{"formula": "Hg3SeTe2", "sg": "Imm2, no. 44", "xc": "DFT-r2SCAN", "total magnetic moment per atom [μ_B/atom]": 0.00}
{"formula": "CuTe4Zn3", "sg": "P-43m, no. 215", "xc": "r2SCAN+rVV10", "total magnetic moment per atom [μ_B/atom]": 0.00}
{"formula": "FSbSe2Sr", "sg": "P4/nmm, no. 129", "xc": "optB86b-vdW", "total magnetic moment per atom [μ_B/atom]": 0.00}
{"formula": "AlNiZr", "sg": "P-62m, no. 189", "xc": "DFT-r2SCAN", "total magnetic moment per atom [μ_B/atom]": 0.00}
{"formula": "AlWO4", "sg": "C2/m", "xc": "r2SCAN+U", "total magnetic moment per atom [μ_B/atom]": 0.00}
{"formula": "LuMoSi", "sg": "Pnma, no. 62", "xc": "DFT-r2SCAN", "total magnetic moment per atom [μ_B/atom]": 0.00}
{"formula": "Cr2GaMn3", "sg": "P-3m1, no. 164", "xc": "DFT-r2SCAN", "total magnetic moment per atom [μ_B/atom]": 0.78}
{"formula": "Ga4O19Sc4Sr8", "sg": "Cm, no. 8", "xc": "DFT-r2SCAN", "total magnetic moment per atom [μ_B/atom]": 0.00}
{"formula": "Co4Ru3", "sg": "I4/mmm, no. 139", "xc": "DFT-r2SCAN", "remark": "the magnetic order is undecided", "total magnetic moment per atom [μ_B/atom]": 0.00}
{"formula": "FeIr2", "sg": "Cmmm, no. 65", "xc": "DFT-r2SCAN", "total magnetic moment per atom [μ_B/atom]": 0.00}
{"formula": "PdY", "sg": "Pnma, no. 62", "xc": "DFT-r2SCAN", "total magnetic moment per atom [μ_B/atom]": 0.00}
{"formula": "Ca3Pd2", "sg": "I4/mmm, no. 139", "xc": "r2SCAN+rVV10", "total magnetic moment per atom [μ_B/atom]": 0.00}